Zr₃Ge₂ (space group P4/mbm) by r2SCAN -> bulk modulus 130 GPa
Na₃GaSe₃ (space group P2₁/c) by DD-r2SCANH with spin-orbit coupling -> excess of the least direct gap over the band gap by DD-r2SCANH 0.00 eV
Ca₂VO₃ (space group P3̄m1) by r2SCAN+rVV10 -> density-of-states mass of the electrons 3.84 mₑ, density-of-states mass of the holes 24.38 mₑ, electrons' least distance to the next band, among the states near their edge 0.00 eV, electron mass in the lightest direction 1.31 mₑ, electron mass in the heaviest direction 5.65 mₑ, distance from the electrons' edge to the other spin's 0.00 eV
CrZn₁₆Sn₁₅Sb₁₆As₁₆ (space group P1) by r2SCAN+rVV10 -> calculated band gap 0.15 eV
ScPuO₄ (space group P2/c) by r2SCAN -> volume 11.5 Å³/atom
Ti₄OsBi₂ (space group I4/mcm) by r2SCAN -> shear modulus 55 GPa, Young's modulus 136 GPa
Ag8MoSb7S8 (space group P1) by HSE06 -> calculated band gap 0.00 eV
CuScW₂O₈ (space group C2/c) by r2SCAN -> bulk modulus 138 GPa
HfGeTe₃(1 0 3) surface (space group Pnma) by r2SCAN+rVV10 -> surface energy 0.20 J/m2
ZnAl₂S₄ (space group I4̄) by r2SCAN, averaged at 300 K, over all directions -> mean hole mass 1.95 mₑ
ordered Pb₉Zr₀.₅Ti₀.₅O₁₁ (space group I4) by HSE06+D3 -> formation energy -1.38 eV/atom
KNa2CuO2 (space group I4mm) by an optimally tuned hybrid (PBE-based, with a spin-orbit correction) -> calculated excess of the least direct gap over the band gap, by the optimally tuned hybrid 0.46 eV